Computed values

Crystal & Space group & Case & Method & Result \\
\hline
Ag2Se4SiSr & I222 & - & an optimally tuned hybrid (PBE-based) & tuned share of exact exchange at short range 34.0 %; spread of the Wannier function that it's tuned on 2.37 Å² \\
(100)-oriented AlCuHg2Te4 surface & Pmn21 & - & r2SCAN+rVV10 & surface energy 0.34 J/m2 \\
Cu5Na8O10 & Cm & - & DFT-r2SCAN & formation energy -1.23 eV/atom \\
ordered HgTe0.2S0.8 & P3m1 & - & r2SCAN+rVV10 & formation energy -0.16 eV/atom \\
(113)-oriented CuAu-ordered GaSb0.5As0.5 surface & - & - & r2SCAN+rVV10 & surface energy 0.78 J/m2 \\
CeCs2O3 & Cmc21 & - & DFT-r2SCAN & calculated least direct gap 2.58 eV \\
oP10-B4Cr & - & - & r2SCAN+rVV10 & net magnetic moment 0.00 μB/atom \\
ScHf2N3 & P-3m1 & interstitial F & DFT-r2SCAN & binding energy of one added F atom 0.74 eV; volume that one added F atom takes up 11.7 Å³; change of the cell's net moment with one F atom added 0.00 μB \\
(001)-oriented Ni2YZr surface & P21/m & - & RPA, on RPBE's structures & adsorption energy of CO in the RPA -1.92 eV \\
cubic perovskite O3SrTa & - & - & PBEsol, harmonic & lowest optical phonon at Γ (negative if imaginary) by PBEsol 84 cm⁻¹; highest phonon at Γ without the LO shift by PBEsol 639 cm⁻¹; lowest phonon among the waves that double the cell (negative if imaginary) by PBEsol -83 cm⁻¹; most imaginary phonon (negative, or 0 if there is none) by PBEsol -83 cm⁻¹; top of the phonon spectrum by PBEsol 795 cm⁻¹ \\
Cu2GeSTe3Zn & Cm & - & DFT-HSE06 & calculated least direct gap 0.70 eV; calculated band gap with spin-orbit coupling 0.38 eV \\
Hf4SiC2 & Cmcm & - & r2SCAN+rVV10 & volume 15.3 Å³/atom \\
BaCoO2 & P3121 & - & r2SCAN+U & calculated least direct gap 1.91 eV; calculated band gap with spin-orbit coupling 1.91 eV \\
Ga2MgN4Sn & Pmn21 & - & r2SCAN+rVV10 & density 5.62 g/cm³; energy above competing phases 21 meV/atom; cohesive energy 4.43 eV/atom \\
InS & Pnnm & Cr dopant on an In site (Cr_In) & the study of a defect (r2SCAN, against HSE06's band edges) & defect's formation energy in mid-gap, under the growth that favours it 1.60 eV \\
(110)-oriented BCu2GaSe4 surface & I-4 & - & HSE06, as a correction to r2SCAN+rVV10 & ionisation energy by HSE06 5.65 eV; electron affinity by HSE06 at the most stable face 3.30 eV \\
O27ScSr26 & Fm-3m & - & DFT-r2SCAN & bulk modulus 96 GPa \\
Ca11MgO16Sr4 & I4/mmm & - & r2SCAN0 & density 3.88 g/cm³; energy above competing phases 81 meV/atom \\
Zn2VN3 & Cmc21 & - & DFT-HSE06 & least vertical distance from the electrons' band to the next, near its edge, in HSE06, up to 5 eV 0.56 eV \\
ordered Cd0.75Zn0.25Te & P-43m & - & the study of doping limits (r2SCAN+rVV10, against HSE06's band edges) & p-type doping limit above the valence-band top -0.34 eV; n-type doping limit below the conduction-band bottom -0.09 eV; lower doping limit -0.34 eV \\
Cu2Rh & P-3m1 & - & r2SCAN+rVV10 & formation energy 0.04 eV/atom \\
InLiP2Se6 & C2 & - & HSE06+D3 & calculated band gap 2.13 eV \\
ordered CuGaSe0.5S1.5 & C2 & - & HSE06+D3 & formation energy -0.69 eV/atom \\
(01-18)-oriented ordered Hf0.75Ti0.25N surface & R-3m & - & DFT-r2SCAN & adsorption energy of whole H2O in r2SCAN -0.77 eV \\